DFT results

[r2SCAN+rVV10] Ge(110), with one H on each top Ge atom, etch step (*Ge)(*GeH)GeI2 + I2(g) → (*Ge)GeI3 + *GeHI (I2 breaking the Ge-Ge chain bond; once the site has reacted with 1 HI), 1.36 nm² cell (remark: other bonds change too): ZPVE correction to ΔE_rxn (product relative to separated reactants) = -0.05 eV
[r2SCAN+rVV10] amorphous Si3N4 terminated with 4.3 F atoms and 4.3 NH groups per nm², etch step (*N)2(*NH)SiF + HF(g) + H2O(g) → (*N)(*NH)SiF2 + *NH + H2O(g) (HF breaking the Si-N back bond (to *N), with H2O as the proton's relay), central Si with r(Si–F) = 1.59 Å and r(Si–N) = 1.69, 1.80, 1.84 Å before reaction, scissile bond 1.80 Å, A_cell = 1.16 nm² (remark: a ligand bridges two atoms, which the equation doesn't show; its edge-sharing tetrahedra may be unusually reactive; one patch of a glass that a learned potential made; one site of one small amorphous model; the surface is metastable, as it has a lower form): ΔE_ZPE (separated reactants → separated products) = 0.16 eV
[r2SCAN+rVV10] Si(100)-(2×1) surface with every surface dimer terminated by one F per atom, etch step (*Si)2(*SiF)SiF + F(g) → (*Si)2SiF2 + *SiF• (F• breaking the Si-Si dimer bond), 1.18 nm² surface cell: ZPVE correction to ΔE_rxn (product relative to separated reactants) = 0.06 eV